Within PBEsol+D3(BJ), fcc magnesium(311) (8.1 Å thin film) (remark: doubtful: it includes the strain energy of another functional's geometry) is found to have a specific surface energy of 1.02 J m-2. Experimentally, Mg (P63/mmc) has a mean surface energy of 0.79 J/m².